DFT results

| crystal | case | method | remark | energy of substitutional N above the most favourable N configuration there [eV] |
|---|---|---|---|---|
| N diffusion along the coincidence interface of Mo(110) with bcc Ta(110) | matched at 9:8 surface cells, rotated by 19.5°, Ta strained by 1.1% and 1.1% | r2SCAN | this method missed its lab check; an idealized interface; an atom of the conductor has entered the other material | 1.46 |